Calculated properties

PBEsol run on Ba2H2Br3Cl (space group Pm) finished: E_form = -1.8 eV per atom